Simulation summary

HfO2 in Pca21, N on O's site next to Y on Hf's site, in its lowest form at each charge by hybrid DFT (HSE06) (remark: the supercell may bias an open shell's anisotropy; not checked against measurements) → slope of the formation energy with tensile biaxial strain in the (001) plane (charge +1, Fermi level at the valence band top) -208 meV/%, slope of the formation energy with tensile strain under uniaxial stress along [100] (charge +1, Fermi level at the valence band top) -20 meV/%
rhombohedral perovskite LAO, substitutional iron impurity at the aluminum site, most stable geometry for each charge state by DFT (r2SCAN) (remark: rough, as the host's stress is far from linear; the supercell may bias an open shell's anisotropy; not checked against measurements) → slope of the formation energy with tensile biaxial strain in the (001) plane (charge 0) -144 meV/%, slope of the formation energy with tensile strain under uniaxial stress along [100] (charge 0) -32 meV/%